formula; symmetry; case; functional; remark; result
[CoF3(H2O)2]- in aqueous media; -; trigonal bipyramidal, quartet; ωB97M-V/SMD//B3LYP-D4 with no outer waters; -; "intrinsic atomic orbital charge on Co 1.44 e; mean intrinsic atomic orbital charge per F ligand -0.85 e; mean intrinsic atomic orbital charge per water ligand 0.06 e; intrinsic atomic orbital charge on the most positive H 0.429 e; spin population on Co 2.78"
Y/Nb co-substituted ZrO2 (monoclinic, P21/c) with cation fractions of 3.12% and 3.12%, respectively; -; stress-free, one quasi-random Zr30YNbO64 cell; hybrid DFT (HSE06); not checked against measurements; mean optical permittivity 4.53
w-aluminum nitride; -; carbon at an interstitial site, in the lowest form on its migration path; DFT (r2SCAN); "a rival form or path lies close; not checked against measurements"; "relaxation volume (charge +2, Fermi level at the valence band top) 12.8 Å³; relaxation volume (charge +2, Fermi level at the conduction band bottom) 26.3 Å³"
dissociation of adsorbed Ti(NH)Cl4 into adsorbed Ti(NH)Cl3 and Cl on the N/Ti-terminated TiN(100) surface; -; -; RPBE//rev-vdW-DF2; -; activation barrier from the adsorbed reactant 0.45 eV
TiSi2; Fddd; B trapped at a vacancy of Si, B next to 3 Si and 3 Ti, including the vacancy's formation, B taken from B2H6 with release of H2, removed Si referred to the pure element; RPBE on rescaled r2SCAN geometries; not checked against measurements; "solution energy (without zero-point energy) 1.98 eV; solution energy (with zero-point energy from r2SCAN) 1.64 eV"
amorphous HfO2 with 6.7 OH per 100 Å² of surface; -; "reaction O-H* + HfI4 → O-HfI3* + HI at a full inhibitor layer of acetylacetone (enol) (bound by Hacac + OH* → C5H7O2* + H2O; 3.3 per nm²), 1.19 nm² cell, gas at 10 Pa"; transition-state theory on r2SCAN+rVV10; "not checked against measurements; a surface atom is drawn up, over an unknown barrier; one patch of a glass that a learned potential made; with estimated vibrations"; "Arrhenius activation energy of desorption of the gaseous product (250 °C) 0.38 eV; log10 of the prefactor of desorption of the gaseous product in s⁻¹ (250 °C) 15.5; log10 of the rate constant of desorption of the gaseous product in s⁻¹ (250 °C) 11.8"
ZrO2 in the monoclinic P21/c phase, La substituting on 6.25% of cation sites and H on 3.12% of anion sites; -; stress-free, one quasi-random Zr30La2O62H2 cell; DFT (LDA); -; "mean static permittivity (at fixed strain) 20.0; lowest principal static permittivity (at fixed strain) 16.6; middle principal static permittivity (at fixed strain) 20.9; highest principal static permittivity (at fixed strain) 22.7"
Al (aluminum); Fm-3m, No. 225; substitutional lead impurity; RPBE + defect scattering theory; -; residual resistivity in the dilute limit 0.885 μΩ cm per at.%
loss of one H atom from adsorbed CH3CH to the Ir(111) surface, leaving CH2CH* and H*; -; -; harmonic transition-state theory on optB88-vdW//rev-vdW-DF2; the same calculation in rev-vdW-DF2 missed its lab check on barriers; "log10 of the forward rate constant in s⁻¹ (200 °C) 9.2; log10 of the forward rate constant in s⁻¹ (300 °C) 9.8; log10 of the forward rate constant in s⁻¹ (400 °C) 10.3; log10 of the backward rate constant in s⁻¹ (300 °C, per site at unit coverages) 7.1"
W (tungsten); Im-3m, No. 229; He_i at the pure screw dislocation, b = (1/2)⟨111⟩,, Burgers vector 1/2⟨111⟩, line along ⟨111⟩, one defect per 8.2 Å of line; DFT (PBEsol); -; "distance from He to its nearest atom (at the core) 1.72 Å; Löwdin charge of He (at the core) 0.24 e; distance of its best site from the core's centre 1.2 Å; excess Voronoi volume of its best site in the clean core 2.8 %"
amorphous In-Ga-Zn-O (In:Ga:Zn = 2:1:2); -; "O atom (neighbours Ga at 1.86 Å (which has 4 O), Zn at 1.94 Å (3 O), Zn at 2.05 Å (4 O), Zn at 2.06 Å (4 O); 2.91 Å from the defect) at an O vacancy (charge +1; the missing O was bonded to 2 In and 2 Zn; nearest metals Zn at 1.8 Å, Zn at 1.9 Å, In at 2.2 Å, In at 2.6 Å and Ga at 3.3 Å)"; HSE06 on r2SCAN geometries; "not checked against measurements; a learned potential made the glass; it may ionize in a larger cell; this form is never the stable one in HSE06"; "isotropic ¹⁷O hyperfine coupling -63.6 MHz; principal ¹⁷O hyperfine value (smallest in size) -54.7 MHz; principal ¹⁷O hyperfine value (middle in size) -55.0 MHz; principal ¹⁷O hyperfine value (largest in size) -81.0 MHz"
gas-phase protolysis CuCl + CH3CH(CH3)OH → Cu(CH3CH(CH3)O) + HCl; -; -; collision-limit rate theory on ωB97M-V//ωB97X-D3(BJ); "this method missed its lab check on rates; no saddle was found, and the real rate may be far lower; the pair may be trapped as a complex"; "log10 of an upper bound on the rate constant in cm³ molecule⁻¹ s⁻¹ (100 °C, high-pressure limit) -27.3; log10 of an upper bound on the rate constant in cm³ molecule⁻¹ s⁻¹ (200 °C, high-pressure limit) -23.7; log10 of an upper bound on the rate constant in cm³ molecule⁻¹ s⁻¹ (300 °C, high-pressure limit) -21.3; log10 of an upper bound on the rate constant in cm³ molecule⁻¹ s⁻¹ (400 °C, high-pressure limit) -19.6"
InGaZnO4; P2/m; Si on Ga's site next to a vacancy of In, Ga and Zn ordered in rows, charge -1, spin 1/2, on the In site with 6 O at a mean 2.19 Å, about C1 symmetry, nucleus: In with 6 O at 2.14 to 2.24 Å, 5.06 Å from the atom with the most spin; hybrid DFT (HSE06); the isotropic part lacks core polarization; "isotropic ¹¹⁵In hyperfine coupling a -5.12 MHz; axial ¹¹⁵In hyperfine coupling b (A∥ = a + 2b) 0.26 MHz"
Al/Ir-terminated IrAl(110) with adsorbed CH2CHCHCCCH2; -; -; optB88-vdW//rev-vdW-DF2; the same calculation in rev-vdW-DF2 missed its lab check on binding energies; "harmonic free energy of adsorption at 10 Pa (200 °C) -1.47 eV; harmonic free energy of adsorption at 10 Pa (300 °C) -1.14 eV; harmonic free energy of adsorption at 10 Pa (400 °C) -0.81 eV"
gaseous MoCl4I; -; name: tetrachloroiodomolybdenum; B2GP-PLYP-D3(BJ)//ωB97X-D3(BJ); "not checked against measurements; probably a little low, as the bonds to iodine come out too short"; vertical electron affinity 3.52 eV
3C-silicon carbide; -; silver on the carbon site, charge +3, no free-carrier scattering; PBEsol (partly with r2SCAN force constants) + T-matrix and Boltzmann transport; "the same calculation in r2SCAN missed its lab check on dopants that give free carriers; the defect's scattering is probably a little low; from a small supercell, whose images affect the defect strongly"; "lattice thermal conductivity at 300 K (1e17 defects/cm³) 478 W/(m K); lattice thermal conductivity at 300 K (1e18 defects/cm³) 463 W/(m K); lattice thermal conductivity at 300 K (1e19 defects/cm³) 382 W/(m K); lattice thermal conductivity at 300 K (1e20 defects/cm³) 173 W/(m K)"
gaseous MoO2Cl2(SMe2); -; name: dichloro(dimethyl sulfide)dioxomolybdenum; ωB97M-V//ωB97X-D3(BJ); not checked against measurements; "vertical ionization energy 10.12 eV; adiabatic ionization energy (the cation is rearranged) 8.28 eV; vertical electron affinity 1.90 eV; adiabatic electron affinity 2.46 eV; anion vertical detachment energy 2.82 eV"
the gas-phase dissociative ionization e⁻ + MnH → Mn + H⁺ + 2 e⁻; -; -; ωB97M-V//ωB97X-D3(BJ); "not checked against measurements; a ground state's spin is unsure"; thermochemical threshold energy at 0 K 14.90 eV
Ga-O bond cleavage by HF in aqueous solution in Ga(OH)2(H2O)-OSn(OH)3 (a cluster model for In, Ga, Zn or Sn oxides such as IGZO or ITO); -; 3 further explicit waters, etchant at 1 mol/L, a path on which the metal first binds the new group; ωB97M-V/SMD//B3LYP-D4; "this method missed its lab check; the change with temperature is unreliable; the metal has fewer neighbors than in many solids, so may react far more easily than its film; the metal may hold too few waters; ωB97M-V's barriers on metals are below measured ones; forms with a further bridge, which can be much lower, were left out"; "Gibbs energy barrier at 80 °C (largest rise from the reactants or any minimum reached first) 50.0 kJ/mol; log10 of the Eyring rate per bond in s⁻¹ (80 °C, 1 mol/L of etchant) 5.5"
Ru(cyclo[C(CH(CH3)2)CHCHC(CH2)CHCH])(chd) adsorbed on Ru(0001); -; chd: 1,3-cyclohexadiene; r2SCAN+rVV10//rev-vdW-DF2; the same calculation in rev-vdW-DF2 missed its lab check; formation energy (against Ru(s), CH4(g) and H2(g)) 13.11 eV
the gas-phase dissociative ionization e⁻ + InMe(OiPr) → In(OiPr)⁺ + CH3 + 2 e⁻; -; -; CCSD(T)//ωB97X-D3(BJ); not checked against measurements; thermochemical threshold energy at 0 K 8.92 eV
Hf2Si (dihafnium silicide); I4/mcm, No. 140; V_Hf-V_Si divacancy; DFT (r2SCAN); this method missed its lab check on diffusion in compounds; effective formation energy (stoichiometric crystal at 300 °C) 6.18 eV
Na + Mn system (two neutral atoms in free space); -; lowest electronic state found, spin-unrestricted; scalar-relativistic r2SCAN; -; "expectation value of S² (1 Å apart) 2.02; expectation value of S² (1.1 Å apart) 2.17; expectation value of S² (1.2 Å apart) 6.04; expectation value of S² (1.3 Å apart) 6.06; expectation value of S² (1.4 Å apart) 6.21; expectation value of S² (1.5 Å apart) 6.25"
aqueous cleavage of the Ga-O bond of [Ga(H2O)5-OH2]³⁺ by water; -; 3 further explicit waters, in pure water, water exchange; PBE0-D3(BJ)/SMD//B3LYP-D4; "this method missed its lab check; continuum solvation is poor at so high a charge; ωB97M-V's barriers on metals are below measured ones"; "Gibbs energy barrier at 25 °C (largest rise from the reactants or any minimum reached first) 45.5 kJ/mol; log10 of the Eyring rate per bond in s⁻¹ (25 °C, in pure water) 4.8"
free-standing (001) slab of tetragonal (P42/nmc) ZrO2 with 6 cation layers; -; indexed on a 3.6 × 3.6 × 5.2 Å cell, with 4 H2O taken up on each face per 26 Å² cell; r2SCAN+rVV10; "not checked against measurements; it may have no barrier to the lower form; only metastable"; "surface stress along the cell's 5.08 Å edge (positive if tensile) -0.99 N/m; surface stress perpendicular to the cell's 5.08 Å edge (positive if tensile) -0.98 N/m; magnitude of the shear surface stress along the cell's 5.08 Å edge 1.29 N/m"
the asymmetric 27.8° grain boundary (2 -8 7)/(-10 4 1) (Σ13) in fcc Rh; -; -; DFT (PBEsol); not checked against measurements; grain boundary energy 1.54 J/m²
amorphous ternary oxide containing gallium and zinc in a mole ratio of 1 to 2; -; "O atom (bonded to 1 Ga and 3 Zn; 3.80 Å from the defect) at an O vacancy holding two H (charge 0; as two H on metals; the missing O was bonded to 2 Ga and 1 Zn; nearest metals Ga at 1.8 Å, Zn at 2.0 Å, Zn at 2.5 Å, Zn at 2.6 Å and Zn at 3.5 Å)"; HSE06 on r2SCAN geometries; "such values missed their lab check; a learned potential made the glass; includes a lasting rearrangement of the glass"; quadrupole coupling C_Q of ¹⁷O 3.06 MHz
reaction 2 Ni(iPr-dad)2(g) + 1/2 Si2Cl6(g) → Ni2Si(s) + 2 iPr-dad(g) + 2 CH3CHCH2(g) + 2 CH2CCH2(g) + 4 HCN(g) + 5/2 H2(g) + 3 HCl(g); -; iPr-dad: 1,4-diisopropyl-1,4-diazabutadiene; ωB97M-V with measured sublimation enthalpies and rev-vdW-DF2's formation energy of the solid; this method missed its lab check; reaction enthalpy at 298 K 10.47 eV
zincite (zinc oxide); -; vacancy–copper complex (V(Zn)–Cu(Zn)), charge -1, spin 1, about Cs symmetry, nucleus: O with 1 Cu at 1.82 Å and 2 Zn at 1.94 Å, 1.82 Å from the atom with the most spin; DD-PBE0 on HSE06 geometries; -; "isotropic ¹⁷O hyperfine coupling a -17.0 MHz; axial ¹⁷O hyperfine coupling b (A∥ = a + 2b) -28.2 MHz; quadrupole coupling eQVzz/h of ¹⁷O -5.09 MHz; net spin on the atom (in its Voronoi cell) 0.408 electrons"
gas-phase reaction InMe2Cl + H2O → InMe2(OH) + HCl; -; -; ωB97M(2)//PBE0-D3(BJ); not checked against measurements; reaction enthalpy at 298 K 90.7 kJ/mol
silicon dangling bond back-bonded to one oxygen and two germanium atoms near the interface of HfO2/SiO2 on Si0.75Ge0.25(001) biaxially strained to match silicon; -; 0.4 Å into the Si0.75Ge0.25 from interface 4, the lower (001) face of Si0.75Ge0.25 against SiO2, total charge 0, reaction: Si-H + NH3 → Si-NH2 + H2; r2SCAN + transition-state theory with a kT/h prefactor; "one path at one site in one model; not checked against measurements"; "log10 of the zero-point-corrected forward rate per second (at 125 °C) -19.5; log10 of the zero-point-corrected forward rate per second (at 400 °C) -6.0"
CH3NHC(a) → CH2NHC(a) + H(a) on the Si-terminated (111) face of CoSi2; -; -; RPBE//rev-vdW-DF2; -; activation barrier from the adsorbed reactant 1.78 eV